CuAsTeSe [P2₁/m] by r2SCAN+rVV10 → mass per unit volume 5.76 g/cm3, cohesion energy 3.20 eV atom⁻¹, density of states at the Fermi energy 0.054 per eV per atom
Ir-Pd-In compound IrPdIn₂ [Fm3̄m] by r²SCAN → mass per unit volume 12.80 g/cm3, formation energy with respect to competing phases 59 meV per atom, cohesion energy 4.35 eV atom⁻¹, density of states at the Fermi energy 0.47 per eV per atom
Ce-Ni-Pb compound CeNiPb [F4̄3m] by r²SCAN → mass per unit volume 9.73 g/cm3, formation energy with respect to competing phases 3 meV per atom, cohesion energy 4.32 eV atom⁻¹
hafnium aluminum carbide Hf₂Al₄C₅ [R3̄m] by r2SCAN+D4 → mass per unit volume 6.76 g/cm3, formation energy with respect to competing phases 20 meV per atom, density of states at the Fermi energy 0.16 per eV per atom
tantalum tungsten germanide TaWGe [Ima2] by r²SCAN → mass per unit volume 15.15 g/cm3, formation energy with respect to competing phases 230 meV per atom, cohesion energy 6.59 eV atom⁻¹, density of states at the Fermi energy 0.64 per eV per atom
vanadium molybdenum carbide VMoC₂ [P6₃/mmc] by r²SCAN → mass per unit volume 7.39 g/cm3, formation energy with respect to competing phases 93 meV per atom, cohesion energy 6.67 eV atom⁻¹, density of states at the Fermi energy 0.42 per eV per atom
barium zirconium telluride BaZrTe₃ [Pnma] by r2SCAN+rVV10 → mass per unit volume 6.06 g/cm3, formation energy with respect to competing phases -2 meV per atom, cohesion energy 4.63 eV atom⁻¹
chalcopyrite BeGeAs₂ by r2SCAN+rVV10 → mass per unit volume 4.91 g/cm3, formation energy with respect to competing phases -66 meV per atom, cohesion energy 3.76 eV atom⁻¹